First-principles data

1. YIr3 (C2/m), neutral missing Ir atom (site 1 of 3), 36-atom cell: HSE density of states within about 0.4 eV of the Fermi level 0.577 states/eV per atom
2. chalcopyrite silver aluminum selenide, Se-site Ge, 1 in 16: DFT-LDA (remark: doubtful: it includes the strain energy of another functional's geometry) substitution energy 2.7 eV